According to HSE, AgGaSi3H2Br2Cl (C2/m) (remark: or more) has a hole mass in HSE06, in the heaviest direction of 50 mₑ. At the HSE level, CaBePH (P4/nmm) (remark: or more) shows a hole mass in HSE06, in the heaviest direction of 50 mₑ.